Calculated properties

HISS gives VPtGa(110) surface (space group I4mm, tetragonal) (film thickness 9.8 Å) a work function of 4.41 eV.

HSE06 gives a chromium dopant on a tin site (CrSn) in ilmenite-type zinc metastannate (site fraction 1/8) an a of 5.257 Å, a lattice parameter c of 14.09 Å, a ⟨d⟩ from the doped site to its 6 NNs of 1.931 Å and a relative change in volume per atom of -1.563 %.

MS-PBEl gives Lu4Sc2Zn5Si (space group Cm) (remark: doubtful: it includes the strain energy of another functional's geometry) a formation energy from the elements of -0.40 eV/atom.

HSE06 predicts that a neutral boron interstitial (Bᵢ) in Yb₄Os₇Ge₆ (space group Im-3m, cubic) (cell size N_atoms = 34) has a density of states within about 0.4 eV of the Fermi energy of 0.560 states/eV per atom.

PBEsol gives a neutral Hf vacancy (next to 2 B and 3 N) in Hf4BN2 (space group Cmcm) (42-atom cell, from the pure elements) a formation energy E_f of 3.90 eV.

vdW-DF-C09 predicts that a (100) film of CaY₂Zn₂ (thickness t ≈ 12 Å (ordered-cell indices), Sc substitution at the outermost Y sites) has a density of states within about 0.2 eV of the Fermi energy of 1.153 states/eV per atom.

r2SCAN gives a silicon dopant on an arsenic site (SiAs) in La₆As₂P₃Se (space group P-1, triclinic) (site fraction 1/6) (remark: doubtful: the average over energy may be far from the value at the Fermi level itself, and can even change the other way) a density of states within about 0.4 eV of the Fermi energy of 0.191 states/eV per atom.

PET-MAD-S 1.6 (machine-learned potential) predicts that In4BNP4 (space group Cm) has a formation energy from the elements of -0.16 eV/atom.